{"formula": "Ba2Cu2CoO2S2", "sg": "I4/mmm", "xc": "r2SCAN", "electron mass (in the ab plane) [m_e]": 4.3, "electron mass (along c) [m_e]": 4.8}
{"formula": "PbMg(BO3)2", "sg": "R-3", "xc": "r2SCAN", "electron mass (in the ab plane) [m_e]": 0.70, "electron mass (along c) [m_e]": 3.2}
{"formula": "FHoO₄S", "sg": "No. 62", "xc": "r2SCAN", "electron mass (along c) [m_e]": 0.95, "electron mass (along a) [m_e]": 1.3, "electron mass (along b) [m_e]": 2.6}
{"formula": "C12H34Cl2N2O2", "sg": "P-1", "xc": "r2SCAN+rVV10", "electron mass (at 7° from [110]) [m_e]": 0.73, "electron mass (at 16° from [1−11]) [m_e]": 1.0, "electron mass (at 10° from [011]) [m_e]": 1.5}
{"formula": "Bi₂PbS₂Te₂", "sg": "No. 166", "xc": "r2SCAN+rVV10", "electron mass (in the ab plane) [m_e]": 0.12, "electron mass (along c) [m_e]": 0.26}
{"formula": "GeSe₃TeZr", "sg": "No. 36", "xc": "r2SCAN+rVV10", "electron mass (along a) [m_e]": 0.38, "electron mass (along c) [m_e]": 1.4, "electron mass (along b) [m_e]": 1.6}
{"formula": "BrCoTe", "sg": "No. 160", "xc": "r2SCAN+rVV10", "electron mass (in the ab plane) [m_e]": 0.72, "electron mass (along c) [m_e]": 1.2}
{"formula": "AuClHRb₃", "sg": "No. 11", "xc": "r2SCAN+rVV10", "electron mass (at 16° from the normal to the ab plane) [m_e]": 0.47, "electron mass (along b) [m_e]": 0.60, "electron mass (at 16° from a) [m_e]": 1.1}
{"formula": "CdF₉Mg₂Tl₃", "sg": "No. 164", "xc": "r2SCAN", "electron mass (in the ab plane) [m_e]": 0.57, "electron mass (along c) [m_e]": 0.55}
{"formula": "Cr₃Mg₂S₈V", "sg": "No. 166", "xc": "r2SCAN", "electron mass (in the ab plane) [m_e]": 3.6, "electron mass (along c) [m_e]": 1.2}
{"formula": "CCaNa₃O₇P", "sg": "No. 11", "xc": "r2SCAN", "electron mass (at 4° from the normal to the ab plane) [m_e]": 0.75, "electron mass (across that direction) [m_e]": 0.61}
{"formula": "AsLaTe", "sg": "No. 62", "xc": "r2SCAN+rVV10", "electron mass (along b) [m_e]": 0.20, "electron mass (along a) [m_e]": 0.24, "electron mass (along c) [m_e]": 0.30}
{"formula": "CeCsTe₂", "sg": "No. 166", "xc": "r2SCAN+rVV10", "electron mass (in the ab plane) [m_e]": 13}
{"formula": "FeLaO₆SrV", "sg": "No. 1", "xc": "r2SCAN+U", "electron mass (at 6° from a) [m_e]": 1.9, "electron mass (at 7° from b) [m_e]": 2.4, "electron mass (normal to the ab plane) [m_e]": 12}
{"formula": "Eu₂O₈SrV₂", "sg": "No. 166", "xc": "r2SCAN", "electron mass (in the ab plane) [m_e]": 2.6, "electron mass (along c) [m_e]": 2.0}
{"formula": "O₈P₂PaV", "sg": "No. 164", "xc": "r2SCAN+U", "electron mass (along c) [m_e]": 2.1}